With DFT (LDA), we obtain for an aluminum atom occupying a magnesium lattice site in SnMgSSe (space group R3m) (1 in every 7 substituted) an energy of substitution of 1.50 eV.